First-principles data

amorphous phase of InGaZnO4 (270 K/ps quench), Ga atom (neighbours O at 1.79, 1.89, 1.94, 2.06 and 2.11 Å; nearest metal Ga at 2.97 Å; 2.51 Å from the defect) at interstitial H (charge +1; as a hydroxyl; nearest metals Ga at 2.5 Å, Ga at 2.6 Å, Ga at 2.7 Å, In at 2.8 Å and Zn at 2.8 Å) / r²SCAN (remark: not checked against measurements; a learned potential made the glass; without the cell's charged background, about 0.2 eV higher per unit of positive charge; with the core hole its sign may differ) / ΔE_B(Ga 1s, initial state) with respect to the pristine-film Ga average: 0.29 eV / Ga 1s binding energy shift without final-state effects, relative to the same atom in the absence of the defect: 0.38 eV